DFT results

At the r2SCAN level, the V_N⁰ defect in hexagonal MoRuN2 [P63/mmc] (32-atom supercell) shows an average displacement of first-nearest-neighbor atoms away from the defect site of -0.039 Å and a greatest distance moved by any host atom of 0.182 Å. According to HSE06, a sheet of GeTe [Ibam] (1 layer) has a VBM depth below vacuum of 4.97 eV. At the PET-OMat-S+D3(BJ) (machine-learned potential) level, monoclinic K2Ag4Cl4IBr [Pm] shows a cell volume per atom of 28.6 Å³/atom. At the PBE+rVV10L level, a nanosheet of bulk Janus 3R-MoSSe (1L nanosheet) (remark: doubtful) shows a VBM depth below vacuum of 6.03 eV. At the r2SCAN level, rhombohedral Cs2LiCoF6 [R-3m] shows an E_f of -2.76 eV atom⁻¹. According to PBE, the V_Ga⁰ defect (site 3 of 3) in rhombohedral ScGa3O6 [R3] (40-atom supercell) has a M_tot per cell of 2.998 Bohr magnetons and a highest spin magnetic moment among all atomic sites of 0.414 Bohr magnetons. At the LAK level, the (100) surface of Al6P3As2Sb [C2] (12.0 Å film) (remark: doubtful: it includes the strain energy of another functional's geometry) shows a γ_surf of 0.94 J/m^2. At the PBE level, the V_N⁰ defect (site 1 of 4) in monoclinic ordered Hf0.5Ti0.5N [P2/m] (24-atom supercell) shows an average displacement of first-nearest-neighbor atoms away from the defect site of 0.069 Å and a greatest distance moved by any host atom of 0.151 Å. According to PBEsol+D3(BJ), a (010)-oriented monoclinic In2GaAl3P3As3 surface [Cm] (thickness t = 18.2 Å) (remark: doubtful: it includes the strain energy of another functional's geometry) has a γ_surf of 1.04 J/m^2. At the AM05 level, a (110)-oriented ZB gallium(III) arsenide surface (thickness t = 16.0 Å) shows a γ_surf of 0.66 J/m^2. Measurements on it find a surface energy of 0.76 J/m² ((110) face, fracture surface energy). According to PBE, HfWN2 [P-6] has a cell volume per atom of 11.6 Å³/atom. According to PET-OMat-S (machine-learned potential), a nanosheet of monoclinic BiInSb2Te6 [Cm] (1L nanosheet) (remark: doubtful: it includes the strain energy of another functional's geometry) has an E_f of -0.18 eV atom⁻¹. At the PBEsol level, GaY2N3 [P3m1] shows a calculated largest energy gap near the Fermi level of 0.955 eV and a calculated E_LUMO − E_HOMO of 0.955 eV. According to PBEsol+D3, the (0001) surface of α-Ga2O3 [R-3c] (9.0 Å film) has a VBM depth below vacuum of 6.75 eV. According to PBE+D3(BJ), a sheet of HfPt2S6 [P-31m] (1 layer) has an electron affinity of 4.64 eV. At the PBEsol level, the (110) surface of fluorite-type Al2Cu [Fm-3m] (4.0 Å film) shows a γ_surf of 1.41 J/m^2.